| Compound | Symmetry | System | Theory | Remark | Calculated minimum direct band gap [eV] |
|---|---|---|---|---|---|
| Bi2OSe2 | C2/m | - | LDA | - | 0.608 |
| In3AlSb2As2 | C2, #5 | pressurized to 2 GPa | GLLB-SC | - | 0.771 |
| Mg2CdZn3Te6 | P3m1, #156 | +2.4% equibiaxial strain in (0001) | evGW0@r2SCAN | - | 2.323 |
| LuInSe2 | R3m, #160 | -0.5% equibiaxial strain in (0001) | r2SCAN | - | 2.147 |
| W2CrSe4Te2 | P3m1, #156 | under uniaxial strain of -1.2% in the [0001] direction | HSEsol | not the ground state; doubtful | 1.183 |
| Al3NAs2 | I-4m2, #119 | - | PBEsol | - | 0.225 |
| Al2BAs3 | I-4m2, #119 | same cell size and shape as Al2BP3 | B3LYP | - | 2.237 |
| LaPbSbO6 | P312, #149 | pressurized to 10 GPa | GW (G₀W₀@HSE06) | - | 4.856 |
| α-GeTe | R3m | +3% uniaxial strain along [11-20] | LDA | - | 0.745 |
| CdHgZn2S4 | P-42m, #111 | - | SOGGA | - | 0.934 |
| Cs2KRbSe2 | P-4m2, #115 | - | PBEsol | - | 1.815 |
| InAlSe3 | R32, #155 | - | HSE06 | - | 1.136 |